Computed values

formula & system & theory & remark & shortest bond from adsorbate Co to surface Ru [Å] \\
\hline
CoCp(CO)2 adsorbed on bare Ru(0001) & coverage 0.99 per nm², intact & rev-vdW-DF2 & at best metastable, as a reacted form is lower in r2SCAN+rVV10 & 2.62 \\